{"compound": "polar orthorhombic Hf0.5Zr0.5O2 (space group 29) with a cation-site Ce fraction of 12.5%", "system": "uniform switching with polar-spacer interchange, (111) film, ε_biax = 0%, one quasirandom Hf14Zr14Ce4O64 cell", "method": "HSE06 on r2SCAN+rVV10 geometries", "remark": "not checked against measurements", "activation barrier for ferroelectric switching [meV per formula unit]": 38.7}
{"compound": "Si-doped wurtzite Al0.75Sc0.25N with Si on 6.25% of cation sites and charge-compensating vacancies on 2.08% of cation sites", "system": "(0001) film, -2% biaxial strain, Al32Sc12Si3N48 SQS cell, homogeneous polarization switching via the h-BN-like structure", "method": "DFT-LDA", "remark": "not checked against measurements", "activation barrier for ferroelectric switching [meV per formula unit]": 380.6, "ΔE(reversed − initial), same dopant site occupancy [meV per formula unit]": -2.8, "P_s along c (ΔP/2) [μC/cm²]": 128.3}